Calculated properties

When LiAsN2 (space group I-42d) is calculated with the RPA on the rivals' mixture (on r2SCAN's orbitals), the energy above the rivals' mixture by the RPA is 59 meV per atom.